First-principles data

[RPBE//rev-vdW-DF2] surface reaction CCN_ads → CN_ads + C_ads over Pt(111) (remark: not checked against measurements): energy change of the surface reaction, each species adsorbed on its own = 0.75 eV
[optB88-vdW//rev-vdW-DF2] the reaction HI* + O* → OH* + I* on Al-terminated D023-ZrAl3(110) (remark: not checked against measurements): energy change of the surface reaction, each species adsorbed on its own = -1.32 eV
[r2SCAN+rVV10//rev-vdW-DF2] SiHCH₂CHCH₂(a) → CH₂CHCH₂(a) + SiH(a), CoSi₂(110), Co/Si termination (remark: not checked against measurements; the surface itself rearranges): energy change of the surface reaction, each species adsorbed on its own = -0.27 eV
[optB88-vdW//rev-vdW-DF2] the reaction CH3CH2I* → CH2CH2I* + H* on Ir(111) precovered with 1.9 (Cp) per nm², 1.61 nm² cell (remark: not checked against measurements; the layer has a lower arrangement that the search missed): energy change of the surface reaction, each species adsorbed on its own = -0.10 eV
[optB88-vdW//rev-vdW-DF2] reaction Cu(CH₃C(CH₂)CH₃)* → Cu* + CH₃C(CH₂)CH₃* on Al/Cu-terminated η2-CuAl(001) (axes b < c < a) (remark: this method puts whole depositions too far uphill): energy change of the surface reaction, each species adsorbed on its own = -0.21 eV
[RPBE//rev-vdW-DF2] loss of one F atom from adsorbed AlFI to the surface, forming AlI* and F*, on Al-terminated Ni₂Al₃(10-11) (remark: this method puts whole depositions too far uphill): energy change of the surface reaction, each species adsorbed on its own = -0.47 eV
[RPBE//r2SCAN+rVV10] Si0.5Ge0.5(100)-(2×1), with one H on each dimer atom, etch step (*Ge)(*GeH)(*Si)SiH + F2(g) → (*Ge)(*GeH)SiHF + *SiF (F2 breaking the Si-Si back bond), at the Si that starts bonded to H at 1.49, Si at 2.36, Ge at 2.40 and Ge at 2.45 Å, whose 2.36 Å bond breaks, 1.22 nm² cell (remark: not checked against measurements; one random arrangement of the alloy): energy of reaction (infinitely separated reactants to product) = -6.18 eV
[optB88-vdW//rev-vdW-DF2] the reaction Al(N(CH3)2)F* → Al(N(CH3)2)* + F* on Al/Ru-terminated RuAl(110) (remark: this method puts whole depositions too far uphill): energy change of the surface reaction, each species adsorbed on its own = 0.93 eV